rev-vdW-DF2 gives cleavage of fluorine from surface-bound SiF4, with SiF3 and F both staying adsorbed, on C54-TiSi2(111) terminated by silicon (remark: DFT didn't follow the whole path) a F–Si distance in the transition state, breaking bond of 1.71 angstrom, a magnitude of the imaginary vibrational wavenumber at the saddle point, slab kept rigid of 81 cm-1, a net atomic Bader charges summed over the adsorbate in the transition state of -0.41 e and a ΔE_ZPE‡ for the forward reaction of -0.03 eV.